Calculated properties

With r²SCAN, we obtain for MgMnSe₂ (magnesium manganese selenide) (space group P4/mmm) a shortest Mg–Se distance of 2.72 Å and a shortest Mn–Se distance of 2.72 Å.

Calculations on TlRuBr₆ (thallium ruthenium bromide) (space group C2/m) with HSE06 yield a largest sphere-integrated Ru moment magnitude of 0.79 μB.

Calculations on NaTlO2 (space group R-3m) with r²SCAN yield a me* in the ab plane of 0.26 m₀ and an electron mass parallel to the c-axis of 0.29 m₀.

Calculations on BaInSi (space group Imma) with r²SCAN yield an average Bader volume of Ba of 28.2 Å³, an average Bader volume of In of 32.1 Å³ and an average Bader volume of Si of 26.6 Å³.